Relaxed structures from a DFT study of F on O's site next to Y on Hf's site in HfO2 (Pca21)

They can include metastable forms and reference structures, such as a clean host or a free molecule. Learned potentials proposed many of the starting structures, and made any amorphous part.

A periodic cell (FHf47O95Y, charge +1, net moment 1 μB), relaxed in HSE06:
144
Lattice="-5.245 -10.0681 5.0615 -5.245 5.0341 -10.1229 5.245 -5.0341 -10.1229" pbc="T T T"
Hf -0.172 -1.175 -17.706
O -1.418 0.189 -16.455
O -1.379 -4.823 -16.438
O -0.701 -2.152 -15.874
Hf -2.447 -6.217 -15.181
Hf 0.166 -3.861 -15.182
Hf -2.478 -1.172 -15.217
O -3.811 -5.256 -13.852
O -1.207 -4.859 -13.897
O -3.875 -0.188 -13.926
O -1.233 0.158 -13.914
O -4.543 -7.919 -13.354
O -1.906 -7.219 -13.354
O 0.648 -2.862 -13.353
O -2.055 -2.214 -13.385
O -4.37 -2.736 -13.285
Hf 2.447 -3.863 -12.658
Hf -2.794 -8.902 -12.648
Hf -5.421 -6.243 -12.618
Hf -0.161 -6.224 -12.635
Hf -2.74 -3.966 -12.577
Hf -0.17 -1.148 -12.633
Hf -2.8 1.175 -12.645
O -4.033 -10.261 -11.383
O -1.409 -9.886 -11.387
O -4.034 -5.232 -11.354
O 1.222 -5.217 -11.389
O -1.385 -4.883 -11.356
O 3.84 -4.836 -11.398
O -4.034 -0.176 -11.37
O -1.422 0.183 -11.387
O 1.914 -2.853 -10.854
O -5.948 -2.169 -10.869
O -0.723 -2.179 -10.867
O -3.333 -7.91 -10.824
O -5.96 -7.221 -10.824
O -0.706 -7.208 -10.813
O -3.302 -2.902 -10.773
O -3.323 2.173 -10.836
Hf -2.455 -11.249 -10.12
Hf -5.083 -8.913 -10.113
Hf 0.165 -8.906 -10.116
Hf -2.465 -6.239 -10.085
Hf 2.814 -6.208 -10.13
Hf -5.077 -3.849 -10.093
Hf 0.182 -3.838 -10.139
Hf -2.46 -1.181 -10.108
Hf -5.066 1.199 -10.091
O -3.85 -10.272 -8.855
O -1.226 -9.881 -8.863
O 1.404 -5.223 -8.872
O 4.028 -4.855 -8.86
O -1.214 -4.818 -8.871
O -6.456 0.182 -8.859
O -1.202 0.192 -8.861
O -3.837 -5.227 -8.828
O -6.461 -4.852 -8.838
O -3.833 -0.185 -8.848
O -1.926 -12.25 -8.32
O -4.542 -7.905 -8.312
O 0.689 -7.893 -8.301
O -7.164 -7.215 -8.302
O -1.901 -7.196 -8.278
O 3.345 -7.216 -8.334
O -4.545 -2.861 -8.287
O 0.705 -2.863 -8.324
O -7.159 -2.176 -8.315
O -1.916 -2.159 -8.297
O -4.533 2.17 -8.295
Hf -0.136 -6.139 -7.694
Hf -0.172 -11.255 -7.592
Hf -2.799 -8.906 -7.605
Hf 2.455 -8.898 -7.592
Hf -5.419 -6.214 -7.586
Hf -8.036 -3.861 -7.576
Hf 2.453 -3.857 -7.588
Hf -2.797 -3.844 -7.58
Hf -5.413 -1.16 -7.584
Hf -0.165 -1.169 -7.591
Hf -2.783 1.17 -7.579
O 1.307 -10.362 -6.374
O -1.456 -9.93 -6.36
O -4.058 -10.238 -6.331
O -9.275 -5.23 -6.326
O -4.05 -5.215 -6.308
O 1.181 -5.219 -6.34
O -1.423 -4.887 -6.334
O -6.652 -4.85 -6.319
O -4.016 -0.198 -6.323
O -1.393 0.191 -6.33
O 1.932 -7.844 -5.864
O -0.69 -12.236 -5.767
O -3.27 -7.884 -5.782
O -5.936 -7.206 -5.776
F -0.7 -7.122 -5.831
O -3.325 -2.875 -5.759
O 1.91 -2.867 -5.778
O -5.952 -2.162 -5.781
O -0.712 -2.171 -5.787
O -3.329 2.161 -5.77
O -8.55 -2.901 -5.744
Hf 0.176 -13.932 -5.051
Y 0.178 -8.981 -5.065
Hf -7.695 -6.207 -5.053
Hf -5.101 -3.845 -5.058
Hf 0.161 -3.841 -5.064
Hf -2.454 -1.165 -5.06
Hf -2.45 -11.254 -5.044
Hf -5.069 -8.883 -5.048
Hf -2.543 -6.145 -5.037
O -3.842 -10.256 -3.799
O -9.082 -5.239 -3.79
O -3.848 -5.218 -3.782
O -6.459 -4.852 -3.79
O -1.262 -4.812 -3.805
O -3.84 -0.183 -3.796
O -1.213 0.192 -3.806
O -1.256 -9.948 -3.72
O -4.48 -7.866 -3.27
O -1.777 -7.265 -3.341
O -1.913 -12.279 -3.25
O -7.146 -7.219 -3.249
O -4.546 -2.867 -3.248
O 0.694 -2.867 -3.249
O -1.926 -2.149 -3.24
Hf -2.769 -8.911 -2.53
Hf -5.422 -6.213 -2.515
Hf -0.215 -6.088 -2.491
Hf -2.813 -3.82 -2.515
Hf -0.168 -1.163 -2.533
O -4.016 -10.257 -1.27
O -4.029 -5.218 -1.271
O -1.416 -4.83 -1.262
O -1.399 -9.878 -1.229
O -3.32 -7.889 -0.736
O -5.949 -7.21 -0.719
O -3.337 -2.852 -0.719
O -0.702 -2.169 -0.727
Hf -2.452 -11.242 0.016
Hf -5.066 -8.895 0.001
Hf -2.461 -6.214 0.018
O -3.848 -5.212 1.246
O -3.837 -10.257 1.267
O -4.534 -7.9 1.811

A periodic cell (FHf47O95Y), relaxed in HSE06:
144
Lattice="-5.245 -10.0681 5.0615 -5.245 5.0341 -10.1229 5.245 -5.0341 -10.1229" pbc="T T T"
Hf -0.169 -1.18 -17.71
O -1.375 -4.821 -16.446
O -1.415 0.183 -16.45
O -0.676 -2.156 -15.89
Hf -2.449 -6.203 -15.181
Hf 0.174 -3.861 -15.178
Hf -2.444 -1.186 -15.178
O -3.804 -5.279 -13.852
O -1.208 -4.851 -13.917
O -3.846 -0.196 -13.926
O -1.214 0.198 -13.913
O -1.898 -7.227 -13.365
O 0.711 -2.865 -13.363
O -1.902 -2.176 -13.374
O -4.548 -7.921 -13.346
O -4.495 -2.841 -13.23
Hf 2.459 -3.862 -12.66
Hf -0.17 -1.17 -12.654
Hf -2.795 1.167 -12.651
Hf -2.794 -8.898 -12.649
Hf -5.418 -6.23 -12.619
Hf -0.174 -6.205 -12.644
Hf -2.791 -3.858 -12.62
O -4.028 -10.259 -11.386
O -1.408 -9.88 -11.384
O 1.224 -5.221 -11.395
O -1.4 -4.851 -11.383
O 3.847 -4.843 -11.393
O -4.028 -0.191 -11.383
O -1.412 0.192 -11.388
O -4.033 -5.23 -11.349
O 1.921 -2.862 -10.851
O -3.325 -7.901 -10.83
O -5.957 -7.214 -10.82
O -0.703 -7.19 -10.817
O -3.3 -2.885 -10.771
O -5.955 -2.163 -10.826
O -0.703 -2.159 -10.843
O -3.326 2.167 -10.839
Hf 0.178 -3.839 -10.15
Hf -2.451 -11.248 -10.117
Hf -5.074 -8.903 -10.118
Hf 0.164 -8.894 -10.116
Hf -2.465 -6.208 -10.112
Hf 2.813 -6.21 -10.129
Hf -5.077 -3.854 -10.105
Hf -2.452 -1.169 -10.113
Hf -5.074 1.175 -10.115
O -3.842 -10.265 -8.858
O -1.222 -9.874 -8.862
O 1.4 -5.224 -8.877
O 4.027 -4.859 -8.86
O -1.22 -4.81 -8.881
O -3.84 -0.189 -8.856
O -6.462 0.187 -8.86
O -1.212 0.195 -8.86
O -3.836 -5.223 -8.828
O -6.46 -4.845 -8.839
O -1.907 -12.248 -8.322
O -4.539 -7.896 -8.312
O 0.69 -7.884 -8.296
O -7.169 -7.203 -8.294
O -1.902 -7.188 -8.286
O 3.34 -7.212 -8.331
O -4.551 -2.862 -8.285
O 0.699 -2.87 -8.319
O -7.169 -2.165 -8.3
O -1.923 -2.154 -8.29
O -4.536 2.166 -8.309
Hf -0.145 -6.132 -7.696
Hf -0.167 -11.238 -7.581
Hf -2.796 -8.899 -7.601
Hf 2.451 -8.891 -7.58
Hf -5.421 -6.21 -7.584
Hf -8.038 -3.855 -7.572
Hf 2.45 -3.864 -7.581
Hf -2.804 -3.841 -7.58
Hf -5.418 -1.16 -7.589
Hf -0.168 -1.175 -7.59
Hf -2.79 1.17 -7.585
O 1.306 -10.349 -6.364
O -1.452 -9.924 -6.357
O -4.043 -10.236 -6.326
O -9.277 -5.231 -6.323
O -4.06 -5.206 -6.304
O 1.176 -5.223 -6.34
O -1.429 -4.883 -6.341
O -6.658 -4.848 -6.316
O -4.016 -0.197 -6.326
O -1.395 0.189 -6.328
O -0.692 -12.236 -5.765
O -3.278 -7.877 -5.783
O 1.953 -7.849 -5.835
O -5.938 -7.204 -5.773
F -0.706 -7.119 -5.827
O -3.325 -2.873 -5.757
O 1.915 -2.869 -5.774
O -5.95 -2.159 -5.783
O -0.708 -2.181 -5.784
O -3.318 2.163 -5.779
O -8.553 -2.897 -5.74
Hf -5.071 -8.892 -5.057
Hf -7.699 -6.212 -5.055
Hf 0.164 -3.86 -5.056
Hf -2.449 -1.171 -5.06
Hf 0.174 -13.928 -5.048
Hf -2.455 -11.249 -5.047
Y 0.177 -8.957 -5.004
Hf -2.547 -6.141 -5.03
Hf -5.104 -3.835 -5.046
O -3.859 -10.263 -3.795
O -9.082 -5.236 -3.792
O -3.852 -5.209 -3.779
O -6.461 -4.855 -3.789
O -1.236 -4.85 -3.808
O -3.832 -0.19 -3.8
O -1.209 0.185 -3.802
O -1.286 -9.963 -3.721
O -4.515 -7.881 -3.263
O -1.873 -7.245 -3.33
O 0.702 -2.868 -3.252
O -1.915 -12.288 -3.246
O -7.158 -7.212 -3.245
O -4.54 -2.86 -3.239
O -1.916 -2.164 -3.245
Hf -2.783 -8.911 -2.531
Hf -5.423 -6.215 -2.515
Hf -0.176 -6.208 -2.508
Hf -2.794 -3.837 -2.51
Hf -0.163 -1.17 -2.531
O -4.024 -10.26 -1.263
O -4.034 -5.218 -1.268
O -1.414 -4.845 -1.264
O -1.406 -9.876 -1.23
O -3.325 -7.89 -0.729
O -5.947 -7.207 -0.719
O -3.33 -2.858 -0.714
O -0.704 -2.177 -0.731
Hf -2.454 -11.244 0.018
Hf -5.065 -8.891 0.006
Hf -2.462 -6.204 0.014
O -3.851 -5.202 1.25
O -3.836 -10.253 1.271
O -4.535 -7.896 1.817

A periodic cell (FHf47O95Y, charge -2), relaxed in HSE06:
144
Lattice="-5.245 -10.0681 5.0615 -5.245 5.0341 -10.1229 5.245 -5.0341 -10.1229" pbc="T T T"
Hf -0.128 -1.147 -17.703
O -1.345 -4.814 -16.476
O -1.406 0.192 -16.442
O -3.232 -2.859 -15.904
O -0.66 -2.142 -15.891
Hf -2.447 -6.187 -15.256
Hf 0.184 -3.854 -15.204
Hf -2.448 -1.185 -15.185
Hf -5.025 -8.875 -15.134
O -3.794 -5.277 -13.893
O -1.212 -4.831 -13.947
O -3.853 -0.199 -13.93
O -1.237 0.188 -13.898
O -1.889 -7.232 -13.586
O 0.715 -2.87 -13.376
O -1.906 -2.179 -13.359
O -4.505 -7.898 -13.305
O -4.491 -2.842 -13.241
Hf -0.196 -6.215 -12.736
Hf 2.459 -3.872 -12.66
Hf -5.401 -6.212 -12.624
Hf -2.799 -3.881 -12.624
Hf -0.187 -1.193 -12.637
Hf -2.799 1.167 -12.65
Hf -2.677 -8.77 -12.518
O -4.048 -10.231 -11.355
O -1.476 -10.031 -11.39
O 1.235 -5.267 -11.441
O -4.05 -5.188 -11.41
O -1.349 -4.91 -11.396
O 3.857 -4.829 -11.386
O -4.031 -0.184 -11.389
O -1.418 0.18 -11.375
O -1.002 -7.556 -11.334
O 1.915 -2.887 -10.855
O -5.969 -7.205 -10.821
O -3.293 -2.886 -10.784
O -5.956 -2.16 -10.829
O -0.703 -2.2 -10.831
O -3.321 2.185 -10.84
O -3.362 -7.893 -10.715
Hf -2.478 -11.258 -10.104
Hf -5.091 -8.896 -10.096
Hf 2.824 -6.179 -10.125
Hf -5.065 -3.883 -10.13
Hf 0.176 -3.932 -10.145
Hf -2.437 -1.19 -10.105
Hf -5.064 1.186 -10.124
Hf 0.134 -8.673 -9.999
Hf -2.245 -6.277 -10.024
O -1.257 -9.834 -8.86
O -3.858 -5.258 -8.86
O 1.458 -5.164 -8.874
O 4.068 -4.853 -8.852
O -3.836 -0.173 -8.877
O -6.459 0.196 -8.881
O -1.203 0.192 -8.855
O -3.872 -10.29 -8.834
O -6.47 -4.836 -8.844
O -1.313 -4.65 -8.827
O -1.907 -12.246 -8.301
O -7.174 -7.203 -8.302
O 3.336 -7.193 -8.325
O -4.549 -2.861 -8.326
O 0.702 -2.864 -8.307
O -7.183 -2.148 -8.314
O -1.955 -2.105 -8.251
O -4.529 2.182 -8.319
O -4.589 -7.941 -8.243
O 0.691 -7.957 -8.12
O -1.984 -7.179 -8.138
Hf -0.178 -6.147 -7.783
Hf -0.169 -11.22 -7.608
Hf -2.834 -8.93 -7.566
Hf 2.475 -8.889 -7.58
Hf -5.418 -6.209 -7.598
Hf -2.825 -3.854 -7.602
Hf 2.459 -3.855 -7.563
Hf -8.038 -3.846 -7.581
Hf -5.407 -1.163 -7.629
Hf -0.168 -1.191 -7.587
Hf -2.776 1.162 -7.597
O 1.302 -10.347 -6.393
O -1.46 -9.943 -6.353
O 1.207 -5.235 -6.353
O -4.012 -0.2 -6.352
O -4.057 -10.252 -6.302
O -9.275 -5.227 -6.304
O -4.056 -5.213 -6.316
O -1.425 -4.869 -6.331
O -6.66 -4.845 -6.315
O -1.399 0.182 -6.321
O -5.937 -2.166 -5.858
O -0.675 -12.233 -5.754
O -5.933 -7.197 -5.77
F -0.695 -7.103 -5.788
O -8.56 -2.878 -5.792
O -3.322 -2.872 -5.773
O 1.91 -2.867 -5.765
O -0.695 -2.181 -5.764
O -3.321 2.163 -5.803
O -3.277 -7.904 -5.723
Hf 0.163 -3.894 -5.077
Hf -5.104 -3.832 -5.062
Hf -2.445 -1.191 -5.065
Hf -2.455 -11.274 -5.041
Y 0.182 -8.953 -5.03
Hf -5.075 -8.878 -5.039
Hf -7.688 -6.19 -5.019
Hf -2.53 -6.14 -5.043
O -3.851 -10.271 -3.785
O -9.023 -5.193 -3.753
O -3.833 -5.209 -3.79
O -6.405 -4.852 -3.77
O -1.235 -4.848 -3.801
O -3.826 -0.174 -3.837
O -1.206 0.183 -3.795
O -1.28 -9.953 -3.729
O -1.902 -12.288 -3.253
O -7.142 -7.234 -3.26
O -1.878 -7.236 -3.315
O -4.489 -2.826 -3.324
O -4.524 -7.892 -3.237
O 0.698 -2.875 -3.246
O -1.915 -2.157 -3.228
Hf -2.786 -8.908 -2.538
Hf -5.417 -6.202 -2.47
Hf -0.179 -6.217 -2.503
Hf -2.817 -3.845 -2.509
Hf -0.159 -1.173 -2.524
O -4.022 -10.264 -1.257
O -4.042 -5.171 -1.275
O -1.42 -4.829 -1.267
O -1.419 -9.875 -1.232
O -3.329 -7.881 -0.734
O -5.952 -7.245 -0.693
O -3.372 -2.813 -0.693
O -0.712 -2.173 -0.727
Hf -2.457 -11.241 0.016
Hf -5.067 -8.902 0.007
Hf -2.49 -6.178 -0.002
O -3.862 -5.185 1.235
O -3.837 -10.259 1.283
O -4.537 -7.89 1.806

A periodic cell (FHf47O95Y, charge +1, net moment 1 μB), relaxed in DD-r2SCAN (21.2% exact exchange):
144
Lattice="-5.2256 -10.0338 5.043 -5.2256 5.0169 -10.086 5.2256 -5.0169 -10.086" pbc="T T T"
Hf -0.17 -1.167 -17.645
O -1.366 -4.801 -16.38
O -1.402 0.193 -16.396
O -0.684 -2.136 -15.808
Hf -2.456 -1.171 -15.15
Hf -2.438 -6.192 -15.124
Hf 0.171 -3.848 -15.127
O -1.2 -4.838 -13.85
O -3.88 -0.217 -13.871
O -1.241 0.177 -13.866
O -3.795 -5.225 -13.807
O -4.529 -7.892 -13.299
O -1.904 -7.184 -13.292
O 0.66 -2.864 -13.294
O -2.021 -2.187 -13.317
O -4.411 -2.743 -13.228
Hf -2.782 -8.872 -12.606
Hf -5.396 -6.212 -12.577
Hf -0.156 -6.199 -12.591
Hf 2.444 -3.853 -12.616
Hf -0.183 -1.159 -12.601
Hf -2.789 1.168 -12.601
Hf -2.708 -3.934 -12.539
O 1.228 -5.205 -11.35
O 3.839 -4.814 -11.359
O -4.008 -10.229 -11.348
O -1.395 -9.843 -11.349
O -4.009 -5.21 -11.32
O -1.371 -4.856 -11.321
O -4.017 -0.175 -11.329
O -1.412 0.188 -11.348
O -3.314 -7.888 -10.777
O -5.929 -7.184 -10.776
O -0.695 -7.171 -10.759
O 1.918 -2.855 -10.801
O -5.923 -2.151 -10.822
O -0.712 -2.165 -10.813
O -3.304 2.16 -10.787
O -3.287 -2.889 -10.737
Hf -2.447 -11.207 -10.087
Hf -5.065 -8.882 -10.082
Hf 0.161 -8.875 -10.079
Hf -2.457 -6.213 -10.053
Hf 2.804 -6.182 -10.096
Hf -5.059 -3.836 -10.061
Hf 0.185 -3.827 -10.102
Hf -2.452 -1.172 -10.074
Hf -5.048 1.198 -10.051
O -3.849 -10.245 -8.83
O -1.231 -9.841 -8.837
O -3.831 -5.212 -8.802
O 1.393 -5.211 -8.842
O -6.445 -4.829 -8.811
O -1.218 -4.796 -8.842
O 4.006 -4.829 -8.83
O -3.825 -0.188 -8.818
O -6.44 0.187 -8.827
O -1.205 0.198 -8.832
O -1.919 -12.203 -8.285
O -4.533 -7.883 -8.275
O -7.149 -7.179 -8.259
O 3.325 -7.183 -8.293
O -4.533 -2.855 -8.251
O 0.698 -2.862 -8.28
O -7.137 -2.161 -8.275
O -1.915 -2.144 -8.258
O -4.521 2.156 -8.254
O 0.677 -7.877 -8.245
O -1.903 -7.164 -8.237
Hf -0.138 -6.117 -7.665
Hf -0.172 -11.218 -7.572
Hf -2.795 -8.881 -7.583
Hf 2.45 -8.869 -7.564
Hf -5.4 -6.191 -7.562
Hf -8.005 -3.851 -7.552
Hf -2.786 -3.832 -7.556
Hf 2.447 -3.847 -7.561
Hf -5.392 -1.154 -7.557
Hf -0.163 -1.164 -7.567
Hf -2.77 1.165 -7.554
O 1.312 -10.338 -6.36
O -4.04 -10.213 -6.313
O -1.451 -9.899 -6.349
O -9.231 -5.217 -6.307
O -4.028 -5.202 -6.291
O 1.187 -5.209 -6.318
O -1.41 -4.864 -6.314
O -6.619 -4.827 -6.3
O -3.992 -0.203 -6.302
O -1.379 0.194 -6.31
O -3.251 -7.867 -5.752
O 1.939 -7.83 -5.816
F -0.693 -7.082 -5.794
O -0.702 -2.159 -5.756
O -5.923 -2.147 -5.75
O -0.679 -12.185 -5.737
O -5.907 -7.174 -5.747
O -8.509 -2.897 -5.713
O -3.306 -2.873 -5.729
O 1.912 -2.868 -5.741
O -3.306 2.146 -5.741
Y 0.168 -8.957 -5.073
Hf 0.161 -3.834 -5.052
Hf 0.176 -13.884 -5.037
Hf -2.446 -11.214 -5.03
Hf -5.051 -8.86 -5.038
Hf -7.666 -6.183 -5.038
Hf -2.537 -6.124 -5.024
Hf -5.084 -3.835 -5.044
Hf -2.444 -1.161 -5.044
O -3.836 -10.227 -3.788
O -9.057 -5.225 -3.781
O -3.845 -5.206 -3.773
O -6.444 -4.828 -3.781
O -1.274 -4.781 -3.794
O -3.829 -0.192 -3.785
O -1.213 0.195 -3.795
O -1.256 -9.903 -3.712
O -1.786 -7.225 -3.316
O -1.912 -12.225 -3.224
O -4.473 -7.848 -3.25
O -7.127 -7.184 -3.228
O -4.538 -2.864 -3.227
O 0.683 -2.875 -3.227
O -1.926 -2.132 -3.214
Hf -2.761 -8.88 -2.524
Hf -5.401 -6.19 -2.509
Hf -0.232 -6.041 -2.477
Hf -2.81 -3.805 -2.508
Hf -0.164 -1.16 -2.526
O -3.993 -10.229 -1.269
O -4.009 -5.204 -1.269
O -1.411 -4.799 -1.254
O -1.385 -9.835 -1.23
O -3.304 -7.868 -0.723
O -5.92 -7.177 -0.708
O -3.321 -2.847 -0.704
O -0.692 -2.152 -0.713
Hf -2.442 -11.201 0.011
Hf -5.048 -8.868 -0.002
Hf -2.456 -6.191 0.019
O -3.842 -5.197 1.238
O -3.83 -10.23 1.258
O -4.52 -7.882 1.812

A periodic cell (FHf47O95Y), relaxed in DD-r2SCAN (21.2% exact exchange):
144
Lattice="-5.2256 -10.0338 5.043 -5.2256 5.0169 -10.086 5.2256 -5.0169 -10.086" pbc="T T T"
Hf -0.169 -1.175 -17.647
O -1.365 -4.799 -16.388
O -1.403 0.188 -16.392
O -0.668 -2.14 -15.821
Hf -2.442 -6.181 -15.126
Hf 0.171 -3.85 -15.124
Hf -2.437 -1.179 -15.125
O -1.213 -4.829 -13.867
O -3.842 -0.202 -13.877
O -1.219 0.203 -13.865
O -3.798 -5.267 -13.804
O -4.539 -7.902 -13.287
O -1.898 -7.195 -13.304
O 0.7 -2.863 -13.302
O -1.903 -2.161 -13.315
O -4.487 -2.84 -13.168
Hf -2.784 -8.87 -12.605
Hf -5.398 -6.206 -12.576
Hf -0.173 -6.182 -12.599
Hf 2.449 -3.851 -12.615
Hf -2.78 -3.848 -12.576
Hf -0.171 -1.164 -12.609
Hf -2.786 1.161 -12.607
O 1.226 -5.209 -11.356
O 3.839 -4.82 -11.354
O -4.006 -10.23 -11.347
O -1.396 -9.841 -11.346
O -4.012 -5.218 -11.311
O -1.388 -4.829 -11.344
O -4.007 -0.196 -11.343
O -1.401 0.197 -11.348
O -3.307 -7.882 -10.78
O -5.93 -7.181 -10.77
O -0.695 -7.158 -10.765
O 1.919 -2.861 -10.802
O -5.929 -2.147 -10.775
O -0.695 -2.145 -10.792
O -3.309 2.152 -10.789
O -3.282 -2.883 -10.721
Hf -2.444 -11.208 -10.083
Hf -5.058 -8.875 -10.083
Hf 0.161 -8.865 -10.081
Hf -2.458 -6.185 -10.077
Hf 2.801 -6.187 -10.094
Hf -5.06 -3.843 -10.071
Hf 0.175 -3.829 -10.114
Hf -2.445 -1.163 -10.077
Hf -5.057 1.169 -10.079
O -1.225 -4.789 -8.85
O -3.837 -10.236 -8.828
O -1.227 -9.834 -8.833
O -3.832 -5.211 -8.799
O 1.387 -5.211 -8.848
O -6.445 -4.823 -8.81
O 4.004 -4.836 -8.83
O -3.835 -0.194 -8.826
O -6.447 0.193 -8.83
O -1.217 0.201 -8.83
O -1.908 -12.2 -8.283
O -4.531 -7.876 -8.271
O 0.678 -7.865 -8.252
O -7.151 -7.171 -8.253
O 3.32 -7.18 -8.29
O 0.689 -2.868 -8.277
O -7.15 -2.15 -8.259
O -4.527 2.151 -8.268
O -1.904 -7.156 -8.244
O -4.542 -2.86 -8.245
O -1.924 -2.139 -8.249
Hf -0.147 -6.111 -7.667
Hf -0.167 -11.198 -7.556
Hf -2.787 -8.871 -7.576
Hf 2.441 -8.863 -7.554
Hf -5.402 -6.186 -7.559
Hf 2.441 -3.854 -7.556
Hf -2.795 -3.83 -7.556
Hf -5.399 -1.154 -7.563
Hf -0.168 -1.17 -7.564
Hf -2.78 1.164 -7.559
Hf -8.008 -3.844 -7.547
O 1.305 -10.319 -6.344
O -4.024 -10.207 -6.305
O -1.445 -9.886 -6.338
O -9.236 -5.218 -6.303
O -4.038 -5.193 -6.285
O 1.178 -5.213 -6.318
O -1.417 -4.858 -6.319
O -6.627 -4.825 -6.295
O -3.995 -0.202 -6.305
O -1.384 0.194 -6.307
O -3.261 -7.858 -5.752
O 1.952 -7.829 -5.803
F -0.7 -7.081 -5.797
O -0.7 -2.165 -5.752
O -5.922 -2.144 -5.751
O -0.685 -12.187 -5.734
O -5.911 -7.172 -5.742
O -8.516 -2.894 -5.708
O -3.308 -2.871 -5.726
O 1.913 -2.868 -5.742
O -3.301 2.148 -5.747
Hf 0.171 -13.883 -5.031
Hf -2.449 -11.209 -5.031
Hf -5.054 -8.864 -5.04
Y 0.17 -8.922 -4.99
Hf -7.672 -6.189 -5.038
Hf -2.538 -6.119 -5.015
Hf -5.087 -3.824 -5.03
Hf 0.161 -3.849 -5.039
Hf -2.442 -1.165 -5.044
O -3.853 -10.234 -3.784
O -9.057 -5.225 -3.781
O -3.846 -5.198 -3.769
O -6.445 -4.833 -3.778
O -1.24 -4.828 -3.796
O -3.827 -0.195 -3.788
O -1.213 0.19 -3.79
O -1.29 -9.926 -3.711
O -1.87 -7.216 -3.311
O -1.915 -12.239 -3.223
O -4.505 -7.862 -3.241
O -7.139 -7.18 -3.223
O -4.531 -2.859 -3.216
O 0.691 -2.866 -3.23
O -1.917 -2.149 -3.222
Hf -2.774 -8.882 -2.524
Hf -5.404 -6.192 -2.508
Hf -0.176 -6.184 -2.5
Hf -2.785 -3.827 -2.503
Hf -0.163 -1.165 -2.523
O -4.003 -10.231 -1.26
O -4.012 -5.206 -1.266
O -1.403 -4.823 -1.261
O -1.395 -9.837 -1.228
O -3.308 -7.87 -0.716
O -5.92 -7.175 -0.706
O -3.313 -2.857 -0.7
O -0.696 -2.162 -0.718
Hf -2.447 -11.204 0.015
Hf -5.049 -8.863 0.004
Hf -2.455 -6.181 0.013
O -3.846 -5.19 1.244
O -3.83 -10.224 1.263
O -4.526 -7.876 1.82
